First-principles data

Within r²SCAN, LaTa<sub>3</sub>O<sub>9</sub> (lanthanum tantalum oxide) (Pnma) is found to have an ε<sub>inf</sub> of 5.16, a refractive index of 2.27, a birefringence of 0.127, a reflectance R (hν < E<sub>g</sub>) of 0.151, an electronic polarizability of 22.0 Å³ per formula unit and an ω<sub>LO</sub>,max of 906 cm⁻¹.
BiO6PtSb (P-31c) was studied in HSE06, where its ε<sub>inf</sub> equals 5.41, its refractive index equals 2.33, its birefringence equals 0.128, its reflectance R (hν < E<sub>g</sub>) equals 0.159 and its electronic polarizability equals 17.1 Å³ per formula unit.
Within HSE06, GaCuSeS (Cc) is found to have an ε<sub>inf</sub> of 7.08, a refractive index of 2.66, a birefringence of 0.036, a reflectance R (hν < E<sub>g</sub>) of 0.206 and an electronic polarizability of 12.9 Å³ per formula unit.
Suzuki-type CoLi<sub>6</sub>Cl<sub>8</sub> was studied in r²SCAN+U and HSE06, where its ε<sub>inf</sub> equals 2.91, its lattice contribution to the permittivity ε<sub>latt</sub> equals 7.37, its refractive index equals 1.71, its birefringence equals 0.000, its reflectance R (hν < E<sub>g</sub>) equals 0.068 and its electronic polarizability equals 24.8 Å³ per formula unit.
CoNa5O2S (P4/mmm) was studied in HSE06, where its ε<sub>inf</sub> equals 3.35, its refractive index equals 1.83, its birefringence equals 0.126, its reflectance R (hν < E<sub>g</sub>) equals 0.086 and its electronic polarizability equals 17.4 Å³ per formula unit.
beta-Ni2As2O7 (C2/m) was studied in HSE06, where its ε<sub>inf</sub> equals 3.50, its refractive index equals 1.87, its birefringence equals 0.028, its reflectance R (hν < E<sub>g</sub>) equals 0.092 and its electronic polarizability equals 13.9 Å³ per formula unit.
BaMg<sub>2</sub>O<sub>3</sub> (barium magnesium oxide) (Immm) was studied in HSE06, where its ε<sub>inf</sub> equals 3.42, its refractive index equals 1.85, its birefringence equals 0.029, its reflectance R (hν < E<sub>g</sub>) equals 0.089 and its electronic polarizability equals 8.46 Å³ per formula unit.
H<sub>14</sub>SiC<sub>4</sub>N<sub>2</sub>F<sub>6</sub> (P-1) was studied in r²SCAN and r²SCAN+rVV10, where its ε<sub>inf</sub> equals 2.15, its lattice contribution to the permittivity ε<sub>latt</sub> equals 1.86, its refractive index equals 1.47, its birefringence equals 0.025, its reflectance R (hν < E<sub>g</sub>) equals 0.036 and its electronic polarizability equals 14.0 Å³ per formula unit.
ScNb3(PO4)6 (R3) was studied in HSE06, where its ε<sub>inf</sub> equals 3.07, its refractive index equals 1.75, its birefringence equals 0.034, its reflectance R (hν < E<sub>g</sub>) equals 0.075 and its electronic polarizability equals 47.7 Å³ per formula unit.
CsPO<sub>2</sub>N<sub>2</sub>H<sub>4</sub> (P4<sub>3</sub>2<sub>1</sub>2) was studied in HSE06, where its ε<sub>inf</sub> equals 2.51, its refractive index equals 1.58, its birefringence equals 0.011, its reflectance R (hν < E<sub>g</sub>) equals 0.051 and its electronic polarizability equals 9.69 Å³ per formula unit.
Ca<sub>11</sub>Mn<sub>2</sub>N<sub>10</sub> (calcium manganese nitride) (Cm) was studied in r²SCAN and HSE06, where its ε<sub>inf</sub> equals 5.08, its lattice contribution to the permittivity ε<sub>latt</sub> equals 13.6, its refractive index equals 2.25, its birefringence equals 0.232, its reflectance R (hν < E<sub>g</sub>) equals 0.149 and its electronic polarizability equals 55.6 Å³ per formula unit.
Within HSE06, NiTiGe half-Heusler is found to have an ε<sub>inf</sub> of 18.9, a refractive index of 4.35, a birefringence of 0.000, a reflectance R (hν < E<sub>g</sub>) of 0.392 and an electronic polarizability of 9.07 Å³ per formula unit.